Simulation summary

Calculations on Cs2SICl3Br2 in #42 with MACE-MPA-0+D3(BJ) (machine-learned potential) yield an average volume per atom of 34.3 A^3/atom.